Computed values

## PtNiGe2 (No. 31)
DFT (PBE) results
lattice parameter a: 3.650 Å
lattice parameter b: 5.578 Å
lattice parameter c: 6.064 Å
calculated density: 10.73 g/cc
mean nearest-neighbour distance: 2.450 Å
shortest bond length from Ge to its first coordination sphere: 2.438 Å